AuSbO<sub>2</sub> (space group P2<sub>1</sub>/m, no. 11) by DFT (PBEsol) → CBM effective mass 0.63 m0
HfSeH2 (space group R3m) by mBEEF (remark: doubtful) → CBM effective mass 0.33 m0
AgAuCd<sub>2</sub>Ga<sub>2</sub>Te<sub>6</sub> (space group P1, no. 1) by HSE06 hybrid DFT → CBM effective mass 0.06 m0
ordered Rb<sub>0.6</sub>Li<sub>0.4</sub>I (space group Immm, no. 71) by DFT (PBEsol) → CBM effective mass 0.29 m0
GaB4P4Sb (space group I-4) by DFT (PBEsol) → CBM effective mass 0.31 m0
Cs<sub>2</sub>PbH<sub>4</sub> (space group I4/mmm, no. 139) by vdW-DF2 (remark: doubtful) → CBM effective mass 0.18 m0
Na2YScSeS3 (space group Pm) by r2SCAN meta-GGA (remark: doubtful) → CBM effective mass 0.67 m0
BaRaSr<sub>4</sub>S<sub>6</sub> (space group C2/m, no. 12) by OFR2 (remark: doubtful) → CBM effective mass 0.45 m0